Calculated properties

SevenNet-l3i5 (machine-learned potential) predicts that HfTiN2 (P4/mmm) has a Hill-averaged shear modulus GH of 131.9 GPa, a Hill Young's modulus EH of 340.9 GPa, a mixing energy relative to TiN and HfN in the Fm-3m structure of 31.67 meV atom⁻¹, a Voigt-Reuss-Hill Poisson ratio ν_VRH of 0.292, a longitudinal acoustic velocity (polycrystalline average) of 6.769 km/s and a S-wave velocity of the polycrystalline material of 3.668 km/s. MACE-MPA-0 (machine-learned potential) predicts that LiNaAg2O2 (C2/c) has a Hill-averaged shear modulus GH of 18.23 GPa, a Hill Young's modulus EH of 49.00 GPa, a max. Γ phonon freq. (computed cell) of 489.6 cm⁻¹, a Voigt-Reuss-Hill Poisson ratio ν_VRH of 0.344, a longitudinal acoustic velocity (polycrystalline average) of 3.843 km/s and a S-wave velocity of the polycrystalline material of 1.875 km/s. DFT (PBEsol) gives Al3 As1 N1 P1 (P3m1) a Hill-averaged shear modulus GH of 37.80 GPa, a Hill Young's modulus EH of 100.0 GPa, a single-crystal elastic constant C11 of 137.1 GPa, a single-crystal elastic constant C12 of 70.98 GPa, a single-crystal elastic constant C13 of 58.19 GPa and a single-crystal elastic constant C33 of 207.3 GPa. SevenNet-l3i5 (machine-learned potential) gives Bi1 S1 Se1 Tl1 (C2/m) a Hill-averaged shear modulus GH of 16.05 GPa and a Hill Young's modulus EH of 41.91 GPa. PBE+D3(BJ) predicts that Mo1 O4 W1 (P-6m2) has a Hill-averaged shear modulus GH of 58.90 GPa, a Hill Young's modulus EH of 149.2 GPa, a single-crystal elastic constant C11 of 502.2 GPa and a single-crystal elastic constant C12 of 173.1 GPa. MEAM (force field) predicts that Bh-ordered CoPt has a Hill-averaged shear modulus GH of 73.36 GPa, a Hill Young's modulus EH of 200.0 GPa, a single-crystal elastic constant C11 of 373.2 GPa, a single-crystal elastic constant C12 of 201.1 GPa, a single-crystal elastic constant C13 of 175.3 GPa and a single-crystal elastic constant C33 of 348.3 GPa. As measured, CoPt (phase not stated) has a Young's modulus of 196.13 GPa (tempered after quenching, partly ordered). SevenNet-0 (machine-learned potential) gives In2 N5 Sc3 (R-3m) a Hill-averaged shear modulus GH of 85.89 GPa, a Hill Young's modulus EH of 221.9 GPa, a single-crystal elastic constant C11 of 314.1 GPa, a single-crystal elastic constant C12 of 130.0 GPa, a single-crystal elastic constant C13 of 106.4 GPa and a single-crystal elastic constant C33 of 290.0 GPa. MACE-MPA-0 (machine-learned potential) predicts that Ta (Im-3m) has a Hill-averaged shear modulus GH of 34.27 GPa, a Hill Young's modulus EH of 97.33 GPa, a single-crystal elastic constant C11 of 240.6 GPa, a single-crystal elastic constant C12 of 183.9 GPa, a single-crystal elastic constant C44 of 38.94 GPa and a Voigt-Reuss-Hill Poisson ratio ν_VRH of 0.420. In the lab, it shows a shear modulus of 69 GPa (annealed), a Young's modulus of 180 GPa (bcc), a C11 of 260.23 GPa (cubic, single crystal, 298 K), a C12 of 161 GPa (single crystal, 300 K), a C44 of 82.5 GPa (bcc, 298 K) and a Poisson's ratio of 0.342 (bcc, 298 K). PET-OMat-S (machine-learned potential) gives PbSnSSe (R3m) a Hill-averaged shear modulus GH of 14.73 GPa, a Hill Young's modulus EH of 39.10 GPa, a single-crystal elastic constant C11 of 68.05 GPa, a single-crystal elastic constant C12 of 26.13 GPa, a single-crystal elastic constant C13 of 28.52 GPa and a single-crystal elastic constant C33 of 43.54 GPa. PET-OMat-S (machine-learned potential) predicts that N6 Ti5 Zr1 (C2/m) has a Hill-averaged shear modulus GH of 146.7 GPa and a Hill Young's modulus EH of 369.8 GPa. Stillinger-Weber (force field) predicts that Zn4Te2SSe (Amm2) has a Hill-averaged shear modulus GH of 32.86 GPa, a Hill Young's modulus EH of 86.98 GPa, a max. Γ phonon freq. (computed cell) of 416.0 cm⁻¹, a mixing energy relative to Zn4S3Se and Zn4Te3Se in the Amm2 structure of 20.52 meV atom⁻¹, a Voigt-Reuss-Hill Poisson ratio ν_VRH of 0.324 and a longitudinal acoustic velocity (polycrystalline average) of 4.908 km/s. PET-MAD-S 1.6 (machine-learned potential) gives Ge1 Si1 Ti2 (C2/m) a Hill-averaged shear modulus GH of 39.91 GPa, a Hill Young's modulus EH of 108.2 GPa, a Voigt-Reuss-Hill Poisson ratio ν_VRH of 0.355, a longitudinal acoustic velocity (polycrystalline average) of 5.753 km/s, a S-wave velocity of the polycrystalline material of 2.729 km/s and a Debye temperature from elastic constants of 368.9 K.